DFT results

Formula, Space group, Functional, Result
CFY, #12, r2SCAN+rVV10, ΔHf -2.17 eV/atom
Mn3O5Zn2, #8, r2SCAN+U, ΔHf -1.85 eV/atom
SrLaCrTaO6, P21, r2SCAN, cell volume per atom 13.2 Å³/atom
B7Ta3, #12, PBE, ΔHf -0.67 eV/atom
FISr, #129, r2SCAN+rVV10, net magnetization 0.00 μB per atom
Ge2OsV5, #115, r2SCAN, calculated band-gap energy 0.00 eV
As2KRu2, #139, r2SCAN, excess of the DOS just below EF over the DOS just above EF 23 %; smaller of the densities of states just below and just above the Fermi level 0.44 per eV per atom
Al2Be18C11Si, #156, r2SCAN, cell volume per atom 7.5 Å³/atom
C3Ta3V, #160, r2SCAN, ΔHf -0.66 eV/atom
wurtzite-derived BeCN2, -, r2SCAN, r2SCAN electronic dielectric constant 4.55
Ca2HNaSn, #123, HSE06, calculated band-gap energy 0.00 eV
FeCoSi, Pnma, r2SCAN, net magnetization 1.08 μB per atom